A neutral Li interstitial in TaNbSi3C5 [P3m1, no. 156] (pure-element reservoirs, 40-atom supercell) was studied in OFR2 (remark: doubtful: it includes the strain energy of another functional's geometry), where its E_f equals 0.66 eV.

Sn substituting for Mg (site 3 of 3) in Mg5Ag6Al [C2/m, no. 12] (site fraction 1/10) was studied in DFT-PBEsol, where its substitution energy equals 0.45 eV.

The (010) surface of Ag2CdSiSSe3 [Cm] (8.2 Å film) was studied in PET-OMat-S (machine-learned potential), where its surface formation energy equals 0.29 J/m2.

The (110) surface of Ti3FeIr2 [P4/mmm] (8.2 Å film) was studied in DFT-r2SCAN (remark: doubtful), where its theoretical band gap equals 0.00 eV.

Within vdW-DF-cx, Cl substituting for S (next to 2 Ag and 2 As) in Ag2AsS3 [Cm, no. 8] (site fraction 1/15) is found to have a mean density of states in a window of roughly ±0.4 eV centred on EF of 0.019 states/eV per atom.

A sheet of YHBrI [R3m] (3 layers) was studied in DFT (LDA) (remark: doubtful), where its electron affinity equals 3.86 eV.

MnCo2Pb [Fm-3m] was studied in DFT-r2SCAN, where its net magnetic moment μ equals 1.39 Bohr magnetons per atom.

Within r²SCAN+SOC, IrSn2 [Fm-3m, no. 225] is found to have a mean density of states in a window of roughly ±0.4 eV centred on EF of 0.395 states/eV per atom.

Within DFT-HSE06, CsVSe3 [C2221, no. 20] (remark: doubtful: it includes the strain energy of another functional's geometry) is found to have a formation enthalpy of -0.94 eV/atom.

Within DFT-HSE06, a neutral Pb vacancy (site 1 of 2) in Pb4SnS5 [C2/m] (30-atom cell, from the pure elements) (remark: doubtful: it includes the strain energy of another functional's geometry) is found to have an E_f of 1.46 eV.

A neutral Pd antisite on the Sb site (site 2 of 2) in Pd12InSb3 [P4/mmm, no. 123] (pure-element reservoirs, 32-atom supercell) was studied in MACE-MPA-0 (machine-learned potential), where its E_f equals 0.94 eV.

Within BEEF-vdW, substitutional Sc in body-centered cubic V (site fraction 1/32) (remark: doubtful: it includes the strain energy of another functional's geometry) is found to have a substitution energy of 1.29 eV.

ZrMoTe4 [Cm, no. 8] was studied in DFT (LDA), where its mean density of states in a window of roughly ±0.2 eV centred on EF equals 0.678 states/eV per atom.

The (001) face of orthorhombic YPdAl (t_film = 11.5 Å) was studied in MS1 (remark: doubtful: it includes the strain energy of another functional's geometry), where its surface formation energy equals 1.51 J/m2.

Within DFT (LDA), the (100) face of Ti4Nb4Zn [I4/mmm, no. 139] (t_film = 4.7 Å) (remark: doubtful: it includes the strain energy of another functional's geometry) is found to have a surface formation energy of 2.50 J/m2.

Within r²SCAN+rVV10, a two-dimensional structure of NiBi2F8 is found to have a maximum local spin moment of 1.750 μ_B.

Within r²SCAN+rVV10, a neutral Br monovacancy (2-fold site) in K2RuBr6 [C2/m, no. 12] (pure-element reservoirs, 36-atom supercell) (remark: doubtful: it includes the strain energy of another functional's geometry) is found to have an E_f of 1.71 eV.

Na substituting for Sc in CrB-type ScSi (site fraction 1/14) was studied in MACE-MPA-0 (machine-learned potential), where its substitution energy equals 2.28 eV.

Ca4MgTe5 [R-3m, no. 166] was studied in DFT (LDA), where its directionally averaged hole effective mass (harmonic mean) equals 0.340 m_e.

Ta4V4GaGe3 [P2/m, no. 10] was studied in DFT-r2SCAN, where its isotropic aggregate VS equals 3.042 km/s and its elastic-constant Debye temperature TD equals 409.0 K.

Within OFR2, HfTi3Pt18In2 [I4mm, no. 107] (remark: doubtful: it includes the strain energy of another functional's geometry) is found to have a ΔE_mix vs. P4/mmm Ti2Pt9In and P4/mmm Hf2Pt9In of 2.787 meV atom⁻¹.

Within DFT-r2SCAN, the (100) face of LaPt [Cmcm, no. 63] (t_film = 3.9 Å) is found to have a mean nearest-neighbour distance of 2.828 angstrom, a distance between the top and bottom atomic planes of the slab of 2.508 angstrom and a min. internuclear distance of 2.828 angstrom.

Within sX-LDA, the (110) face of LiTlSe2 [I-42d, no. 122] (t_film = 6.3 Å) is found to have an ionization energy of 6.30 eV.

MoWVSnS8 [Cm, no. 8] was studied in DFT (LDA) (remark: doubtful: it includes the strain energy of another functional's geometry), where its ΔE_mix vs. Imm2 W2VSnS8 and Imm2 Mo2VSnS8 equals -0.996 meV atom⁻¹.